DFT results

r2SCAN meta-GGA run on Zn3As2O6 (Pbam) finished: rms displacement along one axis at 0 K (Zn) = 0.045 Å, rms displacement along one axis at 0 K (As) = 0.041 Å, rms displacement along one axis at 0 K (O) = 0.064 Å
r²SCAN+U run on SnNiTeO₆ (#163) finished: rms displacement along one axis at 0 K (Ni) = 0.037 Å, rms displacement along one axis at 0 K (Sn) = 0.029 Å, rms displacement along one axis at 0 K (Te) = 0.027 Å, rms displacement along one axis at 0 K (O) = 0.052 Å
r2SCAN meta-GGA run on zirconium nickel silicide ZrNi₂Si₂ (#139) finished: rms displacement along one axis at 0 K (Zr) = 0.036 Å, rms displacement along one axis at 0 K (Ni) = 0.040 Å, rms displacement along one axis at 0 K (Si) = 0.045 Å
r2SCAN meta-GGA run on Cs₃NpO₄(OH)₂·3H₂O (#15) finished: rms displacement along one axis at 0 K (Cs) = 0.049 Å, rms displacement along one axis at 0 K (Np) = 0.034 Å, rms displacement along one axis at 0 K (O) = 0.076 Å, rms displacement along one axis at 0 K (H) = 0.139 Å
r²SCAN+rVV10 run on ordered Mg₀.₂₅Hg₀.₇₅Te (#215) finished: rms displacement along one axis at 0 K (Mg) = 0.065 Å, rms displacement along one axis at 0 K (Hg) = 0.050 Å, rms displacement along one axis at 0 K (Te) = 0.044 Å
r²SCAN+rVV10 run on ordered Hg₀.₅Zn₀.₅Te (#33) finished: rms displacement along one axis at 0 K (Hg) = 0.047 Å, rms displacement along one axis at 0 K (Zn) = 0.051 Å, rms displacement along one axis at 0 K (Te) = 0.041 Å
r2SCAN meta-GGA run on zirconium copper antimonide Zr₅CuSb₃ (#193) finished: rms displacement along one axis at 0 K (Zr) = 0.036 Å, rms displacement along one axis at 0 K (Cu) = 0.045 Å, rms displacement along one axis at 0 K (Sb) = 0.034 Å
r2SCAN meta-GGA run on ThNCl (P4/nmm) finished: rms displacement along one axis at 0 K (Th) = 0.027 Å, rms displacement along one axis at 0 K (N) = 0.053 Å, rms displacement along one axis at 0 K (Cl) = 0.059 Å
r2SCAN meta-GGA run on La₃B₂N₄ (#71) finished: rms displacement along one axis at 0 K (La) = 0.032 Å, rms displacement along one axis at 0 K (B) = 0.054 Å, rms displacement along one axis at 0 K (N) = 0.057 Å
r²SCAN+rVV10 run on Sb₂Si₃O₉ (#176) finished: rms displacement along one axis at 0 K (Sb) = 0.035 Å, rms displacement along one axis at 0 K (Si) = 0.042 Å, rms displacement along one axis at 0 K (O) = 0.061 Å
r2SCAN meta-GGA run on strontium cadmium iridium oxide Sr₃CdIrO₆ (#167) finished: rms displacement along one axis at 0 K (Sr) = 0.039 Å, rms displacement along one axis at 0 K (Cd) = 0.037 Å, rms displacement along one axis at 0 K (Ir) = 0.026 Å, rms displacement along one axis at 0 K (O) = 0.058 Å
r²SCAN+rVV10 run on rubidium rhodium bromide Rb₃Rh₂Br₉ (#194) finished: rms displacement along one axis at 0 K (Rb) = 0.060 Å, rms displacement along one axis at 0 K (Rh) = 0.038 Å, rms displacement along one axis at 0 K (Br) = 0.052 Å
r2SCAN meta-GGA run on TiMgSiO₅ (#9) finished: rms displacement along one axis at 0 K (Mg) = 0.056 Å, rms displacement along one axis at 0 K (Ti) = 0.040 Å, rms displacement along one axis at 0 K (Si) = 0.040 Å, rms displacement along one axis at 0 K (O) = 0.056 Å
r2SCAN meta-GGA run on erbium silver tungsten oxide ErAgW₂O₈ (#12) finished: rms displacement along one axis at 0 K (Ag) = 0.052 Å, rms displacement along one axis at 0 K (Er) = 0.031 Å, rms displacement along one axis at 0 K (W) = 0.028 Å, rms displacement along one axis at 0 K (O) = 0.056 Å
r2SCAN meta-GGA run on SnB₄S₇ (#31) finished: rms displacement along one axis at 0 K (Sn) = 0.043 Å, rms displacement along one axis at 0 K (B) = 0.057 Å, rms displacement along one axis at 0 K (S) = 0.046 Å
r2SCAN meta-GGA run on Ba2InNbO6 (Fm-3m) finished: rms displacement along one axis at 0 K (Ba) = 0.037 Å, rms displacement along one axis at 0 K (In) = 0.030 Å, rms displacement along one axis at 0 K (Nb) = 0.030 Å, rms displacement along one axis at 0 K (O) = 0.062 Å
r²SCAN+rVV10 run on strontium tin selenide Sr₅SnSe₆ (#12) finished: rms displacement along one axis at 0 K (Sr) = 0.043 Å, rms displacement along one axis at 0 K (Sn) = 0.047 Å, rms displacement along one axis at 0 K (Se) = 0.045 Å
r2SCAN meta-GGA run on hafnium(IV) sulfate (#62) finished: rms displacement along one axis at 0 K (Hf) = 0.029 Å, rms displacement along one axis at 0 K (S) = 0.038 Å, rms displacement along one axis at 0 K (O) = 0.062 Å
r²SCAN+rVV10 run on intermetallic Gd₃Au₃Bi₄ (#220) finished: rms displacement along one axis at 0 K (Gd) = 0.037 Å, rms displacement along one axis at 0 K (Au) = 0.036 Å, rms displacement along one axis at 0 K (Bi) = 0.033 Å
r2SCAN meta-GGA run on cubic holmium(III) oxide finished: rms displacement along one axis at 0 K (Ho) = 0.029 Å, rms displacement along one axis at 0 K (O) = 0.053 Å
r2SCAN meta-GGA run on antifluorite magnesium plumbide finished: rms displacement along one axis at 0 K (Mg) = 0.064 Å, rms displacement along one axis at 0 K (Pb) = 0.036 Å
r2SCAN meta-GGA run on Ca₂PO₄Cl (#57) finished: rms displacement along one axis at 0 K (Ca) = 0.049 Å, rms displacement along one axis at 0 K (P) = 0.040 Å, rms displacement along one axis at 0 K (O) = 0.058 Å, rms displacement along one axis at 0 K (Cl) = 0.059 Å
r2SCAN meta-GGA run on SrNb8O14 (Pbam) finished: rms displacement along one axis at 0 K (Sr) = 0.049 Å, rms displacement along one axis at 0 K (Nb) = 0.031 Å, rms displacement along one axis at 0 K (O) = 0.054 Å
r2SCAN meta-GGA run on Ca₄LiB₃N₆ (#229) finished: rms displacement along one axis at 0 K (Li) = 0.087 Å, rms displacement along one axis at 0 K (Ca) = 0.049 Å, rms displacement along one axis at 0 K (B) = 0.058 Å, rms displacement along one axis at 0 K (N) = 0.062 Å
r2SCAN meta-GGA run on ordered Sn₀.₂₅Ge₀.₂₅Si₀.₅ (#122) finished: rms displacement along one axis at 0 K (Sn) = 0.038 Å, rms displacement along one axis at 0 K (Ge) = 0.041 Å, rms displacement along one axis at 0 K (Si) = 0.049 Å
r2SCAN meta-GGA run on CoSbS (P213) finished: rms displacement along one axis at 0 K (Co) = 0.037 Å, rms displacement along one axis at 0 K (Sb) = 0.032 Å, rms displacement along one axis at 0 K (S) = 0.045 Å
r²SCAN+rVV10 run on TlTbS2 (R-3m) finished: rms displacement along one axis at 0 K (Tl) = 0.045 Å, rms displacement along one axis at 0 K (Tb) = 0.035 Å, rms displacement along one axis at 0 K (S) = 0.052 Å
r2SCAN meta-GGA run on ABW-type LiZnAsO₄·H₂O finished: rms displacement along one axis at 0 K (Li) = 0.083 Å, rms displacement along one axis at 0 K (Zn) = 0.046 Å, rms displacement along one axis at 0 K (H) = 0.170 Å, rms displacement along one axis at 0 K (As) = 0.038 Å, rms displacement along one axis at 0 K (O) = 0.070 Å
r2SCAN meta-GGA run on Lu₂GeO₅ (#62) finished: rms displacement along one axis at 0 K (Lu) = 0.029 Å, rms displacement along one axis at 0 K (Ge) = 0.032 Å, rms displacement along one axis at 0 K (O) = 0.053 Å
r²SCAN+U run on Ba5Sm8Mn4O21 (I4/m) finished: rms displacement along one axis at 0 K (Ba) = 0.039 Å, rms displacement along one axis at 0 K (Sm) = 0.030 Å, rms displacement along one axis at 0 K (Mn) = 0.041 Å, rms displacement along one axis at 0 K (O) = 0.061 Å
r²SCAN+U run on MnHfS₃O₁₂ (#161) finished: rms displacement along one axis at 0 K (Mn) = 0.047 Å, rms displacement along one axis at 0 K (Hf) = 0.030 Å, rms displacement along one axis at 0 K (S) = 0.043 Å, rms displacement along one axis at 0 K (O) = 0.070 Å
r²SCAN+U run on spinel magnesium cobaltite finished: rms displacement along one axis at 0 K (Mg) = 0.047 Å, rms displacement along one axis at 0 K (Co) = 0.032 Å, rms displacement along one axis at 0 K (O) = 0.048 Å